| Formula | Symmetry | Case | Theory | Remark | Highest-frequency Γ mode without LO–TO splitting [cm⁻¹] |
|---|---|---|---|---|---|
| Na2NiO2 | No. 71 | +2% uniaxial strain along [100] | PBEsol | without LO-TO splitting | 590 |